LAK predicts that MoCrB2 (I41md) has a DOS near E_F (about ±0.2 eV) of 0.425 states/eV per atom. PBEsol gives Cu3Au-type MnPt3 a DOS near E_F (about ±0.2 eV) of 0.804 states/eV per atom, an avg. Fermi velocity v_F of 4.111 10⁵ m/s, a spin polarization ratio near the Fermi energy of 28.92 % and a largest single-site spin moment (m_max) of 3.706 μB. In the lab, it shows an ordered moment of 3.6 μB (Cu3Au type, for Mn, 77 K, neutron diffraction and magnetization).